{"formula": "2H-WSe2", "case": "Nb–H complex (Nb_{W}–H_{i}), 2H polytype, experimental lattice parameters, 0 charge state, C2v-symmetric", "xc": "HSE06", "average H–W bond length over 2 bonds to the defect H [angstrom]": 1.892}